formula, case, functional, COM distance from the sheet midplane [Å], lateral distance of the center of mass from the defect center [Å], angle between the line from the molecule's N to the mean of its H and the normal that points away from the sheet [degrees], q_Bader(molecule) [e], minimum N(molecule)–H(membrane) separation [Å], minimum H(molecule)–N(membrane) separation [Å]
one NH3 molecule on free-standing monolayer h-BN with a triangular nine-atom hole (six B and three N) whose 9 rim atoms each carry one H, at its physisorption site, r2SCAN+rVV10, 1.54, 0.67, 53, 0.01, 2.37, 2.52